Ti (space group #194), point defect He_{i}, He partial pressure 1 bar, compound phases not considered | PBEsol on rescaled r2SCAN geometries (remark: not checked against measurements) | log10 of the helium solubility (atoms per host atom) at 100 °C: -43.7 | log10 of the helium solubility (atoms per host atom) at 400 °C: -27.0 | log10 of the helium solubility (atoms per host atom) at 800 °C: -19.1